Computed values

Compound, System, Functional, Remark, Electron affinity [eV]
ordered InSe₀.₅S₀.₅, freestanding sheet, r2SCAN+D3(BJ), doubtful, 4.36
Bi₂MnS₄, "freestanding sheet, +1% equibiaxial in-plane strain", AM05, -, 4.60
ordered W₀.₇₅Mo₀.₂₅S₂, "freestanding sheet, uniaxial strain of +2% in the sheet plane, transverse to the shortest primitive vector", PBEsol, -, 4.08
ordered W₀.₅Mo₀.₅S₂, freestanding sheet, LDA, -, 4.18
BiAsSe₂Te, "freestanding sheet, +2% equibiaxial in-plane strain", TPSS, doubtful, 5.16
HgI₂, freestanding sheet, HSE06@PBE, -, 4.00
ordered GaTe₀.₅Se₀.₅, "freestanding sheet, uniaxial strain of -1% in the sheet plane, transverse to the shortest primitive vector", r2SCAN, doubtful, 3.99
SnSe₂, freestanding sheet, RPBE, -, 5.17
In₄TeSeS₂, freestanding sheet, PBEsol, doubtful, 4.42
WS₂, "freestanding sheet, +2% equibiaxial in-plane strain", revPBE, -, 4.20
PbSn₃S₂Se₂, freestanding sheet, HSE06, doubtful, 2.73
CdBr₂, "freestanding sheet, -0.75% equibiaxial in-plane strain", HSE06, -, 3.79
BiSbTe₃, freestanding sheet, HSE06@PBE, doubtful, 4.11
GaTe, sheet, MS2, -, 3.76
WTe₂, "freestanding sheet, -0.75% equibiaxial in-plane strain", LDA, -, 3.65
WSe₂, freestanding sheet, HSE06@PBE, -, 3.07
ZrHfSeS₃O₂, "freestanding sheet, -2% equibiaxial in-plane strain", HSEsol, doubtful, 3.72
GaAl₂In₃Se₆, "freestanding sheet, uniaxially strained by +2.25% along a shortest lattice vector", HSE06@PBE, doubtful, 4.35
BiSb3Se2Te4, "sheet, -0.8% uniaxial strain in its plane, at right angles to a shortest lattice vector", r2SCAN+rVV10, -, 4.20
ZrSSe, freestanding sheet, HSE06, -, 5.17
HfWTe₄, freestanding sheet, HSE06, "doubtful: the step to a band edge, which was taken from another method's bands, may not hold here", 5.35
NiBr₂, "freestanding sheet, ΔL/L0 = +2% along the in-plane direction orthogonal to a shortest lattice vector, other dimensions clamped", PBEsol, -, 5.23
Al₂NCl, "freestanding sheet, +3% equibiaxial in-plane strain", HSE06+D3(BJ), -, 2.45
WSSe, "freestanding sheet, -1% equibiaxial in-plane strain", PBE, doubtful, 3.25